| compound | functional | remark | vacuum WF of the gate electrode with the dielectric removed [eV] | unrelaxed work of separation [J/m2] |
|---|---|---|---|---|
| CrRh/a-HfO2 interface | DFT (r2SCAN) | a learned potential made the glass | 4.270 | 2.489 |
| Tl3Ti/a-HfSiO4 interface | DFT (r2SCAN) | a learned potential made the glass | 3.594 | 0.335 |
| ReW/a-Al2O3 interface | DFT (r2SCAN) | a learned potential made the glass | 4.343 | 2.180 |
| largely disordered LaPd/a-HfSiO4 interface, with 2 O/nm² at the interface | DFT (r2SCAN) | a learned potential made the glass | 2.535 | 2.983 |